Calculated properties

Task: estimate the transition-state theory on HSE06-D3(BJ)//r²SCAN+rVV10 result for bis(ethylcyclopentadienyl)ruthenium adsorbed on a full inhibitor layer of (dimethylamino)dimethyl(3,3,3-trifluoropropyl)silane (bound by SiMe2(C2H4CF3)(NMe2) + H* → SiC5H10F3* + C2H7N; 2.1 per nm²), less one molecule per cell, on a-SiO2 (4.1 OH/nm²) (supercell area of 1.45 nm²) (remark: not checked against measurements; one patch of a glass that a learned potential made; the slab has a lower form; with estimated vibrations).
Answer: activation energy for molecular desorption from the Arrhenius equation at 250 °C 1.09 eV, log10 of the rate coefficient for molecular desorption in s⁻¹ at 150 °C 5.3, log10 of the rate coefficient for molecular desorption in s⁻¹ at 250 °C 7.8 and log10 of the rate coefficient for molecular desorption in s⁻¹ at 350 °C 9.4

Q: What does transition-state theory on rev-vdW-DF2//r²SCAN+rVV10 give for the reaction EtI → I* + C2H5* (EtI = iodoethane) on clean TiN(100) surface (in-plane cell area 1.16 nm², pressure of the gas 10 Pa) (remark: this method missed its lab check on sticking probabilities; no saddle was found)?
A: The log10 of the forward rate per site in s⁻¹ at 250 °C, ignoring the reverse reaction is 4.3.

Task: estimate the r²SCAN+rVV10 result for the reaction [C4H9S]* + HfCpCl3 → Cl* + [C4H9S]Hf(C5H5)Cl2 (HfCpCl3 = trichloro(cyclopentadienyl)hafnium) at a full inhibitor layer of butanethiol (bound by BuSH + OH* → C4H9S* + H2O; 3.3 per nm²), less one molecule per cell, on a-HfO2 (6.7 OH/nm²) (supercell area of 1.19 nm²) (remark: not checked against measurements; an unconfirmed saddle; one patch of a glass that a learned potential made).
Answer: E_TS relative to the separated reactants -0.34 eV and E_a from the adsorbed state 1.15 eV